Crystal & Symmetry & System & Theory & Remark & ¹³⁹La Fermi contact hyperfine coupling [MHz] & b(¹³⁹La) (A∥ = a$_{iso}$ + 2b) [MHz] \\
\hline
hexagonal La$_{2}$O$_{3}$ & #164 & nearest-neighbor $\mathrm{V_{O}}$–$\mathrm{V_{La}}$ pair, charge -2, spin 1/2, on the O site with 4 La at a mean 2.39 Å, about Cs symmetry, nucleus: La with 6 O at 2.35 to 2.66 Å, 4.02 Å from the atom with the most spin, mean of 2 alike & HSE06 & the isotropic part lacks core polarization & 265 & 25.3 \\